Formula  Symmetry  System  Theory  Remark  Result
N6 Sc5 Y1  C2/m  Y-site Hf  a hydrogen-like model (on r²SCAN's band mass)  a hydrogen-like estimate  donor ionisation energy (E_C − E_D) 0.00 eV; depth of the deepest CTL from the closest band edge 0.00 eV
Ca3CuSi2  Pnma  (013) surface  r²SCAN+rVV10  -  surface formation energy 0.85 J m⁻²
Ge2 Mn2 Pr1  I4/mmm  -  r2SCAN  -  enthalpy of formation -0.63 eV per atom
O48 P1 Rh8 Sr16 Ta7(100)  I4/m  -  r2SCAN  may be polar  surface formation energy 1.47 J m⁻²